{"compound": "pristine W(110)", "system": "ordered monolayer of the alcohol C10H5F17O (R-OH → RO* + ½ H2, R = 1H,1H,2H,2H-perfluorodecyl), grafting density 2.36 molecules/nm², 1 per simulation cell", "method": "optB88-vdW on rev-vdW-DF2 geometries", "remark": "this kind of calculation missed its lab check; such changes were mostly too negative; noisy by about 0.05 eV", "work function shift relative to the uncoated surface [eV]": -0.86}
{"compound": "diamond(111), with one H on each top C atom", "system": "ordered monolayer of the alkyne C14H26 (C-H* + R-C≡CH → C-CH=CHR*, R = dodecyl), 3.65 molecules per nm², 1 per cell", "method": "BEEF-vdW on rev-vdW-DF2 geometries", "remark": "this kind of calculation missed its lab check; such changes were mostly too negative", "coating-induced work function change Δφ from the vacuum level shift under flat-band conditions [eV]": -0.45}
{"compound": "gallium(III) phosphide", "system": "defect pair of Zn at the Ga position and S at the P position, charge 0, atom: S with 3 Ga at 2.40 to 2.41 Å and 1 Zn at 2.49 Å, part of the defect", "method": "HSE06 ΔSCF on r2SCAN geometries", "remark": "such values missed their lab check, which had only other elements; one k-point can split like atoms by about 0.3 eV", "S 2p core-level shift with respect to S_P in the +1 charge state [eV]": -0.51}
{"compound": "F-terminated amorphous SiO2 (4.1 F nm⁻²)", "system": "C atom (bonded to 2 H and 2 C; C-C 1.52 Å) of intact adsorbed BuPO3H2, adsorbed at an areal density of 0.69/nm²", "method": "r2SCAN ΔSCF on r2SCAN+rVV10 geometries", "remark": "its lab check passed, but had no case like this; one small patch, and a learned potential made the glass; the surface is metastable, as it has a lower form", "C 1s binding energy (referenced to the vacuum level of the adsorbate-free surface, calibrated to one measured line) [eV]": 291.03}
{"compound": "titanium disilicide", "space_group": "Cmcm, orthorhombic", "system": "free-standing 2.93 nm thick (010) film, 21-atomic-layer slab, Si-terminated on both sides, unrelaxed spacing of 1.99 Å to the subsurface Ti layer", "method": "r2SCAN meta-GGA", "relaxed interlayer distance between layers 1 and 2 from the top [Å]": 2.105, "relaxed interlayer distance between layers 2 and 3 from the top [Å]": 0.451, "relaxed interlayer distance between layers 3 and 4 from the top [Å]": 1.638}
{"compound": "amorphous In-Ga oxide (In:Ga = 1:2)", "system": "O atom (bonded to 1 In and 2 Ga; 2.75 Å from the defect) at an O vacancy holding one H (charge -1; as H on metal; the missing O was bonded to 2 Ga; nearest metals Ga at 1.4 Å, Ga at 1.7 Å, Ga at 2.6 Å, In at 2.9 Å and In at 3.5 Å)", "method": "HSE06 on r2SCAN geometries", "remark": "such values missed their lab check; a learned potential made the glass; metals trap two of the electrons, and in HSE06 such forms are almost never as stable as charge +1", "electric quadrupole coupling constant C_Q of the O-17 nucleus [MHz]": 5.49}
{"compound": "h-boron nitride", "space_group": "P6_3/mmc, hexagonal", "system": "defect pair of C at the B position and Al at the B position, at the measured lattice, charge 0, spin 1/2, about C1 symmetry, nucleus: B with 3 N at 1.43 to 1.44 Å, 2.47 Å from the atom with the most spin", "method": "HSE06 hybrid DFT", "remark": "in a test radical the isotropic part was over 25% off the all-electron value", "isotropic hyperfine parameter a for ¹¹B [MHz]": 2.33, "b(¹¹B) (A∥ = a + 2b) [MHz]": 1.86}
{"compound": "surface reaction CH3CH2OH(ads) → CH3CHOH(ads) + H(ads) on Cp-covered Rh(111) (1.9 Cp nm⁻²)", "system": "supercell area of 1.57 nm²", "method": "harmonic transition-state theory on r2SCAN+rVV10//rev-vdW-DF2", "remark": "the same calculation in rev-vdW-DF2 missed its lab check on clean surfaces' barriers; the slab's lower magnetic state isn't used", "log₁₀ of the forward rate constant k_f (s⁻¹) at 200 °C": 7.6, "log₁₀ of the forward rate constant k_f (s⁻¹) at 300 °C": 8.6, "log₁₀ of the forward rate constant k_f (s⁻¹) at 400 °C": 9.3, "lg(k_rev/s⁻¹) at 300 °C, site-normalised, unit coverages": 6.2}
{"compound": "pristine Al(111)", "system": "ordered monolayer of the thiol C12H10S (R-SH → RS* + ½ H2, R = biphenyl-4-yl), grafting density 4.84 molecules/nm², 2 per simulation cell", "method": "optB88-vdW on rev-vdW-DF2 geometries", "remark": "this kind of calculation missed its lab check; such changes were mostly too negative; noisy by about 0.05 eV; a thicker slab binds a little more weakly", "work function shift relative to the uncoated surface [eV]": -0.66}
{"compound": "cyclo[CH(CH2CH3)CH2CH2CH2CH2]* on Al/Ru-terminated RuAl(110)", "method": "detailed balance with unit sticking on r2SCAN+rVV10//rev-vdW-DF2", "remark": "the same calculation in rev-vdW-DF2 missed its lab check on binding energies; the slab's lower magnetic state isn't used", "log₁₀ of the desorption rate coefficient in s⁻¹ at 200 °C": 5.3, "log₁₀ of the desorption rate coefficient in s⁻¹ at 300 °C": 7.4, "log₁₀ of the desorption rate coefficient in s⁻¹ at 400 °C": 8.9}
{"compound": "gas-phase activation of H2O by Ir(Me-amd)(CO) to give the oxidative addition product IrH(Me-amd)(OH)(CO)", "system": "Me-amd: N,N'-dimethylacetamidinate", "method": "ωB97M-V//ωB97X-D3(BJ)", "remark": "this method missed its lab check on transition metals' reaction enthalpies", "enthalpy of reaction at 298 K [kJ/mol]": -118.5, "molar Gibbs energy change on reaction at 100 °C and a pressure of 1 bar [kJ/mol]": -58.0, "molar Gibbs energy change on reaction at 200 °C and a pressure of 1 bar [kJ/mol]": -42.0, "molar Gibbs energy change on reaction at 300 °C and a pressure of 1 bar [kJ/mol]": -26.1, "molar Gibbs energy change on reaction at 400 °C and a pressure of 1 bar [kJ/mol]": -10.6}
{"compound": "HZO", "space_group": "Pc, monoclinic", "system": "defect pair of Mg at the Hf position and F at the O position, polar orthorhombic phase, Hf and Zr in alternate (001) planes, charge 0, spin 1/2, on the O site with 1 Hf and 2 Zr at a mean 2.11 Å, about C1 symmetry, nucleus: O with 1 Mg at 2.10 Å, 1 Hf at 2.26 Å and 1 Zr at 2.27 Å, with the most spin", "method": "r2SCAN on HSE06 geometries", "remark": "this charge is never the stable one", "¹⁷O quadrupole coupling constant [MHz]": -13.0, "spin-up minus spin-down electron count in the atom's Voronoi cell [electrons]": 0.768}
{"compound": "bare Cu(111)", "system": "surface Cu atom (bonded to 9 Cu, and to O of the adsorbate; 0.2 Å above the adsorbate-free surface's top heavy atom) beside intact adsorbed AlMe2(OiPr), coverage 0.67 per nm²", "method": "RPBE ΔSCF on r2SCAN+rVV10 geometries", "remark": "its lab check passed, but had no case like this", "Cu 2p3/2 core-level binding energy relative to E_F (calibrated against one experimental peak) [eV]": 932.44, "Cu 2p3/2 BE shift from the substrate signal [eV]": -0.37}
{"compound": "Sb on Si's site near the interface of SiO2 on Si(001) (model 3)", "system": "1.2 Å into the amorphous SiO2 from interface 2, at a site bonded to 4 O, Fermi level at the VBM of Si, against rhombohedral Sb and Si", "method": "HSE06 hybrid DFT", "remark": "one site in one model; includes a wider rearrangement of the stack; not checked against measurements", "formation energy, charge state -1 [eV]": 6.16}
{"compound": "ZrO2:Tm (6.25 cat%) in the monoclinic P21/c phase with compensating V_O on 1.56% of sites", "system": "zero pressure, one Zr30Tm2O63 SQS", "method": "r2SCAN meta-GGA", "average low-frequency dielectric constant at constant strain": 19.8, "minimum principal static dielectric constant (clamped, constant strain)": 16.5, "intermediate principal static κ at fixed strain": 20.7, "largest principal static dielectric constant at fixed strain": 22.1}
{"compound": "the gas-phase oxidative addition RhCl(PF3) + H2S → RhH(SH)Cl(PF3)", "method": "r2SCAN-D4//ωB97X-D3(BJ)", "remark": "the same calculation in ωB97M-V missed its lab check on activation energies; part of the path wasn't followed, so the barrier may be higher", "enthalpy of activation at 298 K measured from the separated reactants along the singlet path [kJ/mol]": -133.7}
{"compound": "β-Si3N4(0001) with a NH2 coverage of 6.0 nm⁻² and a NH coverage of 6.0 nm⁻²", "system": "etch step (*N)2GeF2 + HF(g) → (*N)GeF3···*NH (HF adding across the Ge-N back bond; once the site has reacted with 1 HF; Ge in place of the reacting Si atom; the site also has a dative bond to *NH2), 1.50 nm² supercell", "method": "HSE06-D3(BJ)//r2SCAN+rVV10", "remark": "not checked against measurements", "energy of adsorption before the reaction step (negative if bound) [eV]": -0.86, "E(product) − E(separated reactants) [eV]": -0.44, "E_rxn at the lowest-energy site found, separated reactants → product [eV]": -0.57}
{"compound": "monoclinic zirconium dioxide", "space_group": "P2_1/c, monoclinic", "system": "defect pair of Si at the Zr position and C at the O position, charge +1, spin 1/2, on the O site with 4 Zr at a mean 2.21 Å, about C1 symmetry, nucleus: O with 1 Si at 1.65 Å and 2 Zr at 2.13 to 2.20 Å, 2.68 Å from the atom with the most spin", "method": "r2SCAN on HSE06 geometries", "remark": "this charge is never the stable one; in a test radical the isotropic part was over 25% off the all-electron value", "isotropic hyperfine parameter a for ¹⁷O [MHz]": -4.80, "anisotropic part b of the ¹⁷O hyperfine interaction (A∥ = a_iso + 2b) [MHz]": -1.74}
{"compound": "(0001)-oriented GaN whose top Ga sites are 75% NH2-covered and otherwise NH3-covered", "system": "etch step *Ga + *NH2 + HF(g) + H2O(g) → *Ga-F + H2O(g) + NH3(g) (HF turning NH2 into NH3, with H2O as the proton's relay), 1.05 nm² supercell", "method": "r2SCAN+rVV10", "remark": "the polar slab has an unscreened field", "Ga-F distance after reaction between the atoms meant to be bonded [Å]": 3.63}
{"compound": "reaction Co(acac)2* → Co(CH3C(O)CHC(CH2)O)(acac)* + H* on Co/Si-terminated CoSi(100) precovered with 5.1 CH3 per nm²", "system": "1.56 nm² cell, acac: acetylacetonate", "method": "harmonic transition-state theory on rev-vdW-DF2", "remark": "this method missed its lab check on clean surfaces' barriers; any barrier to entering the layer is left out; may be too fast, as any rise to the separated fragments isn't counted", "log₁₀ of the reaction probability per gas-surface collision at 300 °C, without blocking by the layer": -9.5}
{"compound": "the reactant complex of the gas-phase protolysis MoO2F2 + HN(CH3)2 → MoO2(N(CH3)2)F + HF", "system": "singlet", "method": "ωB97X-D3(BJ)", "Mo–F distance (bond broken in the reaction) [Å]": 1.90, "MBO(Mo–F) for the bond broken during the reaction": 0.72, "H–N distance (bond broken in the reaction) [Å]": 1.02, "MBO(H–N) for the bond broken during the reaction": 0.95, "separation of the molybdenum and nitrogen atoms between which the reaction forms a bond [Å]": 2.27, "Mo-N MBO (bond formed on reaction)": 0.47}
{"compound": "α-Al2O3(0001) hydroxylated to 15.3 bridging OH/nm²", "system": "reaction O-H* + SiF4 → O-SiF3* + HF (first ligand exchange), cell area 1.37 nm²", "method": "r2SCAN+rVV10", "remark": "not checked against measurements", "ΔE from infinitely separated reactants to infinitely separated products [eV]": -0.07, "reaction energy ΔE at the best site sampled, with reactants and products at infinite separation [eV]": -0.25, "energy of the adsorbed products relative to the separated reactants, prior to desorption [eV]": -0.85, "E_des of the gas-phase product [eV]": 0.77}
{"compound": "adsorbed Si3H8 splitting into adsorbed SiH3SiH2 and adsorbed SiH3 on the Si-terminated (10-12) facet of NbSi2, precovered with 7.8 CH3 nm⁻²", "system": "supercell area of 1.53 nm²", "method": "r2SCAN+rVV10//rev-vdW-DF2", "remark": "the same calculation in rev-vdW-DF2 missed its lab check on clean surfaces' barriers; the saddle has no imaginary mode on a rigid slab; the surface itself rearranges; the layer rearranges into a higher form than its reference, and a lower one may exist; may include a further rebuilding of the surface; further bonds break past the saddle", "transition-state level on the energy profile, with the gas-phase reactant as zero [eV]": 0.77}
{"compound": "beta-Ga2O3", "space_group": "C2/m", "system": "Bi on Ga's site, on the Ga site with 6 O neighbours at a mean 2.00 Å, net spin 0 μB at charge +2 and 1 μB at charge +1", "method": "DD-r2SCAN", "transition level ε(+2/+1) measured from the VBM [eV]": 2.72, "transition level ε(+2/+1) measured down from the CBM [eV]": 2.82}